Simulation summary

We ran r2SCAN+rVV10 on Na3ReBr8 (C222) and found that its calculated Eg is 0.00 eV.
When SrAl4O7 (C2/c, #15) is calculated with GW (G₀W₀@r2SCAN), the calculated Eg is 6.96 eV. Experiment gives SrAl4O7 (C2/c) an optical gap of 5.11 eV (powder, doped with 15% Dy3+, combustion synthesis, UV absorption).
When Au3VSe4 (P-43m, #215) is calculated with DFT-HSE06, the calculated Eg is 1.39 eV.
When Na3MoO3N (Pmn2_1, #31) is calculated with DFT-HSE06, the calculated Eg is 5.06 eV.
When LiSc2I6 (P-1, #2) is calculated with DFT-HSE06, the calculated Eg is 1.08 eV.
We ran DFT-HSE06 on Ra2Fe2OSe2F2 (I4/mmm) and found that its calculated Eg is 3.13 eV.
When Ag2S2O7 (P-1) is calculated with DFT-HSE06, the calculated Eg is 4.43 eV.
When Ba2NBr (R3m) is calculated with DFT-HSE06, the calculated Eg is 2.26 eV.